SbAs3Te6 (P2_1/m, #11), +3.6% equibiaxial strain in (001), other strain components zero by TM -> orientationally averaged effective hole mass (harmonic average) 0.621 m_e